formula	case	method	remark	¹¹⁵In hyperfine A-tensor eigenvalue with the smallest absolute value [MHz]	intermediate-magnitude principal value of the ¹¹⁵In hyperfine tensor [MHz]	largest-magnitude principal value of the ¹¹⁵In hyperfine tensor [MHz]
silicon	substitutional indium neighboring substitutional sulfur (In$_{Si}$–S$_{Si}$), charge 0, spin 1/2, about C3v symmetry, nucleus: In with 3 Si at 2.52 Å and 1 S at 2.69 Å, part of the defect, 3.99 Å from the atom with the most spin	DFT-HSE06	probably depends on the cell's size; the isotropic part lacks core polarization	8.50	8.50	25.4